First-principles data

At the HSE06 on r2SCAN geometries level, a Zn atom (bonded to 6 O; 3.34 Å from the defect) at an O vacancy (charge +2; the missing O was bonded to 2 In and 2 Ga; nearest metals Ga at 2.2 Å, In at 2.3 Å, Ga at 2.3 Å, In at 2.7 Å and Zn at 3.0 Å) in InGaZnO₄ in the amorphous state (remark: such values missed their lab check; a learned potential made the glass; includes a lasting rearrangement of the glass) shows a quadrupole coupling C_Q of ⁶⁷Zn of -12.8 MHz.